Calculations on La2Au3Zn2 intermetallic [No. 63] with DFT-r2SCAN yield a ρλ product along the least favorable axis of 41.2 ×10⁻¹⁶ Ω m².
Calculations on Rh5PdZn6 intermetallic [No. 65] with DFT-r2SCAN yield a ρλ product along the least favorable axis of 10.3 ×10⁻¹⁶ Ω m².